Within HSE06, a Ge substitutional on Al adjacent to a Zn substitutional on Al in wurtzite aluminum nitride (charge +1, spin 1/2, about C1 symmetry) is found to have a total spin population on the Al atoms of 0.00 electrons, a total spin population on the Ge atoms of 0.00 electrons, a total spin population on the N atoms of 0.95 electrons and a total spin population on the Zn atoms of 0.05 electrons.